DFT results

## BaGeSiO5 [No. 11], carriers: electrons
HSE06 hybrid DFT results
smallest principal electron effective mass (HSE06): 0.49 m0
me* (HSE06, heaviest direction): 0.59 m0
assured HSE06 electron DOS effective mass: 0.51 m0
electron complexity factor (HSE06): 1
assured Fermi surface complexity factor for electrons from HSE06: 1
minimum vertical separation between the two lowest conduction bands near the CBM (HSE06): 0.71 eV